Computed values

When a neutral boron-on-beryllium antisite defect (11-fold site) in Be4B in P4/nmm (40-atom host supercell, B-rich regime) is calculated with r2SCAN, the defect formation enthalpy ΔH_f is 1.19 eV.
We ran BLYP on a neutral native silicon interstitial in CuRhSiS4 in Imma (56-atom supercell, referenced to the pure elements) and found that its defect formation enthalpy ΔH_f is 2.80 eV.
When a neutral boron interstitial defect in Fe3Sn7 in Im-3m (40-atom host supercell, Fe-rich regime) is calculated with HSE06 (remark: doubtful: it includes the strain energy of another functional's geometry), the defect formation enthalpy ΔH_f is 0.97 eV.
When a neutral zinc vacancy defect in MgCu2Zn4 in I4/mmm (28-atom supercell, referenced to the pure elements) is calculated with HSE06 (remark: doubtful: it includes the strain energy of another functional's geometry), the defect formation enthalpy ΔH_f is 0.21 eV.
We ran WC on a neutral boron interstitial defect in SrMg6Al2 in P4/mmm (72-atom supercell, referenced to the pure elements) (remark: doubtful: it includes the strain energy of another functional's geometry) and found that its defect formation enthalpy ΔH_f is 1.15 eV.
When a neutral aluminum vacancy defect (site 1 of 2) in PdAl3 in Pnma (32-atom host supercell, Pd-rich regime) is calculated with r²SCAN+SOC (remark: doubtful: it includes the strain energy of another functional's geometry), the defect formation enthalpy ΔH_f is 0.53 eV.
We ran r²SCAN+SOC on a neutral aluminum-on-silver antisite defect (5-fold site) in Sr2AuAg3Al4 in P-4m2 (30-atom supercell, referenced to the pure elements) (remark: doubtful: it includes the strain energy of another functional's geometry) and found that its defect formation enthalpy ΔH_f is -0.15 eV.
We ran SevenNet-l3i5 (machine-learned potential) on a neutral Al-on-In antisite (site 3 of 5) in In5Al3As4Sb4 in R3m (64-atom cell, from the pure elements) and found that its defect formation enthalpy ΔH_f is -0.33 eV.
We ran r2SCAN on a neutral zinc vacancy defect in Y2ZnAl3 in Fmmm (36-atom supercell, referenced to the pure elements) (remark: doubtful) and found that its defect formation enthalpy ΔH_f is 1.78 eV.
We ran r2SCAN on a neutral rhodium-on-germanium antisite defect in Mn2Rh3Ge in P-3m1 (36-atom supercell, referenced to the pure elements) (remark: doubtful: it includes the strain energy of another functional's geometry) and found that its defect formation enthalpy ΔH_f is 2.63 eV.
When a neutral phosphorus-on-ruthenium antisite defect in CoRuP2 in P2_1/m (32-atom supercell, referenced to the pure elements) is calculated with r2SCAN, the defect formation enthalpy ΔH_f is 2.95 eV.
When a neutral nitrogen interstitial defect in Sc4InC2S in P-6m2 (32-atom supercell, referenced to the pure elements) is calculated with MS-PBEl (remark: doubtful: it includes the strain energy of another functional's geometry), the defect formation enthalpy ΔH_f is 0.08 eV.
When a neutral selenium vacancy defect (site 3 of 3) in ordered PbS0.625Se0.375 in Pm (32-atom supercell, referenced to the pure elements) is calculated with WC (remark: doubtful: it includes the strain energy of another functional's geometry), the defect formation enthalpy ΔH_f is 2.58 eV.
We ran r²SCAN+D3(BJ) on a neutral palladium vacancy defect (site 3 of 3) in Pd5Cu3 in Cmmm (32-atom host supercell, Pd-rich regime) and found that its defect formation enthalpy ΔH_f is 1.51 eV.
We ran r2SCAN on a neutral zirconium-on-hafnium antisite defect in HfZr2MoN4 in P3m1 (32-atom supercell, referenced to the pure elements) and found that its defect formation enthalpy ΔH_f is -0.12 eV.
We ran PBEsol on a neutral Ga vacancy (site 2 of 3) in La2PtZn3Ga4 in P-4m2 (40-atom cell, from the pure elements) and found that its defect formation enthalpy ΔH_f is 1.66 eV.
When a neutral germanium vacancy defect in Ti4Co7Ge6 in Im-3m (34-atom supercell, referenced to the pure elements) is calculated with AM05 (remark: doubtful: it includes the strain energy of another functional's geometry), the defect formation enthalpy ΔH_f is 3.13 eV.
When a neutral arsenic vacancy defect (4-fold site) in Ca3Cu2Mn2As4 in P-3m1 (33-atom supercell, referenced to the pure elements) is calculated with LDA (remark: doubtful: it includes the strain energy of another functional's geometry), the defect formation enthalpy ΔH_f is 4.08 eV.
When a neutral In vacancy (site 1 of 5) in In5AlAs2Sb4 in P1 (36-atom cell, from the pure elements) is calculated with r²SCAN+D3(BJ) (remark: doubtful), the defect formation enthalpy ΔH_f is 3.29 eV.
We ran LDA on a neutral indium vacancy defect (site 2 of 2) in Sc4In2AlN7 in Cm (42-atom supercell, referenced to the pure elements) (remark: doubtful: it includes the strain energy of another functional's geometry) and found that its defect formation enthalpy ΔH_f is 5.19 eV.
When a neutral native oxygen interstitial in CaGa2As2O7 in R32 (36-atom supercell, referenced to the pure elements) is calculated with r²SCAN+D4, the defect formation enthalpy ΔH_f is -1.24 eV.
When a neutral germanium vacancy defect (site 10 of 10) in Ge10Si5C in P1 (32-atom supercell, referenced to the pure elements) is calculated with rev-vdW-DF2 (remark: doubtful: it includes the strain energy of another functional's geometry), the defect formation enthalpy ΔH_f is 1.97 eV.
We ran HSE06 on a neutral zirconium vacancy defect in Zr4NiCu in P4/mcc (24-atom supercell, referenced to the pure elements) (remark: doubtful: it includes the strain energy of another functional's geometry) and found that its defect formation enthalpy ΔH_f is 2.20 eV.
When a neutral Mo-on-W antisite (site 2 of 2) in NbW4MoC6 in P-6m2 (48-atom cell, from the pure elements) is calculated with PBEsol, the defect formation enthalpy ΔH_f is 0.04 eV.